First-principles data

r2SCAN ΔSCF on r2SCAN+rVV10 geometries run on clean (001)-oriented monoclinic HfO₂ surface, surface Hf atom (bonded to 6 O, and to Cl of the adsorbate; 1.1 Å below the adsorbate-free surface's top heavy atom) beside reacted TiCl4 (split into Cl3Ti (on Hf and O) and Cl (on Hf)), adsorbate coverage of 0.95 per nm² (remark: its lab check passed, but had no case like this; the surface is metastable, as it has a lower form; its calibration, in a metal, may not carry over; other products may be lower; less sure for a transition metal in a compound) finished: Hf 4f7/2 BE (vs. E_vac of the adsorbate-free surface, one-point calibration to experiment) = 21.97 eV
PBEsol run on Y–Sc co-doped polar o-phase Hf₀.₅Zr₀.₅O₂ (Pca2_1) with Y on 6.25% and Sc on 6.25% of cation sites, compensated by vacancies on 3.12% of O sites, zero pressure, one Hf₁₄Zr₁₄Y₂Sc₂O₆₂ SQS (remark: not checked against measurements; the polar phase is strongly distorted) finished: Hill-averaged bulk modulus = 184 GPa, Hill-averaged shear modulus = 73 GPa
r2SCAN+rVV10 run on a-CaMgSi₂O₆, reaction Si-O + H2O → Si-OH + H-O of one molecule with one Si-O bond, at one 1.62 Å bond picked as typical, with the attacked Si bonded to 4 O, and the leaving O to 1 Si and 2 Ca at angles of 94° and 108° to the bond, in the product (remark: a learned potential made the glass; other bonds change too) finished: Si(attacked)–O(leaving) distance = 3.22 Å, distance from the molecule-derived O to the attacked Si site = 1.64 Å, d(O_molecule–H_transferred) = 2.69 Å, interatomic distance between the departing O and the migrating H = 0.97 Å
LAK on r2SCAN geometries run on non-crystalline In–Ga–Zn oxide with [In]:[Ga]:[Zn] = 2:2:1, In atom (bonded to 7 O; 3.27 Å from the defect) at interstitial H (charge -1; as a hydroxyl; nearest metals Zn at 2.6 Å, In at 2.7 Å, In at 2.8 Å, In at 3.0 Å and Ga at 3.2 Å) (remark: such values missed their lab check, which had only other elements; a learned potential made the glass; metals trap two of the electrons, and in HSE06 such forms are almost never as stable as charge +1; includes a lasting rearrangement of the glass) finished: nuclear quadrupole interaction constant C_Q(¹¹⁵In) = 233 MHz
transition-state theory on r2SCAN+rVV10 run on silanol-terminated SiO₂(101) in the α-cristobalite structure, αOH = 4.9 OH/nm² (single silanols only), reaction O-H* + GaMe3 → O-GaMe2* + CH4 (first ligand exchange), slab model with a 1.63 nm² lateral cell (remark: this method missed its lab check on barriers) finished: log10 of the reaction rate per free site in s⁻¹ from the gas at 1 Torr and 100 °C = 2.0, log10 of the reaction rate per free site in s⁻¹ from the gas at 1 Torr and 200 °C = 1.7, log10 of the reaction rate per free site in s⁻¹ from the gas at 1 Torr and 300 °C = 1.5, log10 of the reaction rate per free site in s⁻¹ from the gas at 1 Torr and 400 °C = 1.4, log₁₀ of the first-order rate constant for reaction from the adsorbed state, in s⁻¹, at 100 °C = 4.7, log₁₀ of the first-order rate constant for reaction from the adsorbed state, in s⁻¹, at 200 °C = 6.4
optB88-vdW//rev-vdW-DF2 run on AlCu [No. 12], (110) face, outer planes as cut: Cu/Al/Cu/Al at depths of 0.0/0.2/0.6/1.0 Å, axes: 12.1 × 4.1 × 6.9 Å (remark: not checked against measurements) finished: workfunction = 4.7 eV
r2SCAN+rVV10 run on rock salt ZnO with Mg on 33.3% of the cation sites, stress-free, one quasi-random Zn32Mg16O48 cell finished: average QTAIM atomic charge of Zn = 1.33 e, average QTAIM atomic charge of Mg = 1.75 e, average QTAIM atomic charge of O = -1.47 e
r2SCAN run on Al,Nb-codoped polar orthorhombic HfO₂ (Pca2₁) with 3.12% Al and 3.12% Nb on the cation sites, fully relaxed (zero stress), one Hf₃₀AlNbO₆₄ SQS realization, single ferroelectric domain, Voigt axes 1 ∥ long lattice vector and 3 ∥ P counted from fluorite (remark: not checked against measurements) finished: elastic constant C11 = 349 GPa, elastic constant C22 = 406 GPa, elastic constant C33 = 407 GPa, elastic constant C23 = 131 GPa, elastic constant C13 = 98 GPa, elastic constant C12 = 130 GPa
scalar-relativistic r2SCAN run on pair of neutral Cd atoms in vacuum, different orbitals for different spins, lowest state found (remark: spin-contaminated, so the true ground state's may differ) finished: net number of unpaired electrons at 0.6 Å = 0.00
r2SCAN+rVV10 run on otherwise H-covered (112̄0) surface of 4H-SiC, reaction NH3(g) → NH2* + H* (dissociative adsorption; NH2 goes to the Si atom and H to the C atom) at two bonded surface atoms (bare Si and bare C), slab model with a 1.07 nm² lateral cell finished: transition-state interatomic distance of the N–Si bond made in the reaction = 1.85 Å, transition-state interatomic distance of the H–C bond made in the reaction = 1.60 Å, d(N–H) at the TS (bond cleaved) = 1.26 Å, lower-bound estimate of the transition structure's imaginary frequency = 1384 cm⁻¹
r2SCAN-D4//ωB97X-D3(BJ) run on the gas-phase dissociative electron attachment e⁻ + MoCp2(NH2)2 → MoCp2(NH2)⁻ + NH2 (remark: not checked against measurements) finished: thermochemical threshold at 0 K = 1.46 eV
harmonic transition-state theory on rev-vdW-DF2 run on the reaction CHCHC(O)CCHC* + O* → CCHC(O)CCHC* + OH* on Mo(110) (remark: this method missed its lab check on barriers) finished: log10(kf/s⁻¹) at 200 °C, per site at unit coverages = -2.2, log10(kf/s⁻¹) at 300 °C, per site at unit coverages = 0.5, log10(kf/s⁻¹) at 400 °C, per site at unit coverages = 2.4, log10 of the reverse rate constant in s⁻¹ at 300 °C, per site at unit coverages = 8.7
r2SCAN on r2SCAN+rVV10 geometries run on amorphous Al₂O₃ with 7.2 OH groups/nm², surface O atom (bonded to H and Al, and to B of the adsorbate; 0.2 Å below the adsorbate-free surface's top heavy atom) beside intact adsorbed BH3, adsorbate coverage of 0.90 per nm² (remark: one small patch, and a learned potential made the glass; the surface is metastable, as it has a lower form; a bond of the surface opens) finished: Bader atomic charge q(O) in the electronic ground state = -1.46 e, O Bader charge (core-hole state, incl. hole charge) = -0.86 e
r2SCAN+rVV10 run on Si(111) with one H on each top Si atom, etch step (*Si)3SiH + Br2(g) → (*Si)2SiHBr + *SiBr (Br2 breaking the Si-Si back bond), periodic surface cell, 1.15 nm² in area (remark: this method missed its lab check on barriers; a lower path may exist) finished: Ea from the adsorbed state = 0.91 eV, apparent activation barrier relative to the separated reactants = 0.61 eV, effective barrier, defined as the largest rise from any state to a later state = 0.91 eV
r2SCAN run on Nb at the coincidence interface of Mo(001) with TiN(001), one solute atom per 0.79 nm², matched at 8:9 surface cells, rotated by 45°, TiN strained by -0.7% and -0.7% (remark: this method missed its lab check; an idealized interface, with no sites tried inside the TiN; may not be fully relaxed) finished: Rice-Wang change in work of separation per solute atom, solute on the TiN fracture surface (negative if embrittling) = 4.56 eV, ΔW_sep/A, solute on the TiN fracture surface = 0.92 J m-2
r2SCAN run on substitutional Mo at the Al site of the Σ5 (310)[001] symmetric tilt grain boundary in CsCl-type RuAl, Γ = 1/0.84 atoms/nm² (remark: not checked against measurements) finished: ΔE_seg for the lowest-energy segregation site, bulk RuAl substitutional reference (negative = attractive) = 0.42 eV
r2SCAN+rVV10 run on SF6 adsorbed on Si0.5Ge0.5(100)-(2×1), with one H on each dimer atom, coverage 0.82 per nm², reacted: split into SF4 (unbound) and 2 × F (on Si), 2 S-F bonds opened (remark: not checked against measurements; one random arrangement of the alloy; other products may be lower) finished: reactive adsorption energy from the gas (negative if exothermic) = -3.61 eV
PBEsol on HSE06 geometries run on bixbyite In₂O₃ [No. 206], nearest-neighbor Ge(In)–N(O) pair, charge +1, spin 1/2, on the In site with 6 O at a mean 2.18 Å, about C1 symmetry, nucleus: In with 5 O at 2.13 to 2.32 Å and 1 N at 2.25 Å, 2.25 Å from the atom with the most spin (remark: this charge is never the stable one; the isotropic part lacks core polarization) finished: Fermi contact hyperfine parameter a of ¹¹⁵In = -144 MHz, ¹¹⁵In dipolar hyperfine coupling T (A∥ = A_iso + 2T) = -2.61 MHz
a collision-limit estimate on CCSD(T)//PBE0-D3(BJ) run on gas-phase reaction CoCp(cod) → Co(cod) + Cp, cod: 1,5-cyclooctadiene (remark: not checked against measurements; the program warned about an electronic state) finished: log10(k∞,max/s⁻¹) at 200 °C = -32.8, log10(k∞,max/s⁻¹) at 300 °C = -23.4, log10(k∞,max/s⁻¹) at 400 °C = -16.9
rev-vdW-DF2//r2SCAN+rVV10 run on clean Ge(001)-2×1, reaction Al (second layer) + Ge (top layer) → Al (top layer) + Ge (second layer) (direct exchange between the top two layers; the two bonded atoms swap places directly, with no adatom or vacancy to help), 2.56 nm² cell (remark: not checked against measurements) finished: reaction energy (ΔE_rxn) = -0.32 eV
CCSD(T)//ωB97X-D3(BJ) run on gaseous AlF2Cl, name: chlorodifluoroaluminium finished: ionisation energy (vertical) = 12.87 eV, AIE = 12.23 eV
r2SCAN+rVV10 run on TiO₂ (anatase, 8 f.u.) with Ti partially replaced by 1 Al and 1 Ta, lowest in energy of the arrangements tried, relaxed to σij = 0, P4̄2m space group (remark: not checked against measurements) finished: effective coordination number (ECoN) of Al = 6, max. Al displacement from ideal site = 0.00 Å, mean tantalum–ligand distance = 1.972 Å, smallest nearest-neighbor distance around Ta = 1.960 Å, effective coordination number (ECoN) of Ta = 6, max. Ta displacement from ideal site = 0.00 Å
ωB97M-V/SMD//B3LYP-D4 run on second intermediate in the aqueous cleavage of the Si-H bond of Si(OSiH3)3-H (a cluster model of silicon's native oxide) by HF2⁻, 3 further explicit waters, etchant at 1 mol/L, associative path; at this point: adduct finished: Wiberg bond index of the Si–H bond to the leaving group = 0.81, IAO net charge q(Si) of the central atom = 1.65 e, IAO atomic charge on the departing H atom = -0.24 e, Si-F Wiberg bond order (new bond) = 0.45
HSE06 run on H interstitial near the Si(001) interface with Si₄O₅N₂, d = 4.3 Å from interface 1 into a-Si₄O₅N₂, bonding: 1 N (q = +1), 1 Si (q = -1) (remark: one site in one model; one charge is only metastable; this method missed its lab check) finished: thermodynamic transition level ε(0/-1) relative to the valence band maximum of amorphous Si₄O₅N₂ = 1.92 eV, (0/-1) charge transition level below the CBM of amorphous Si₄O₅N₂ = 4.08 eV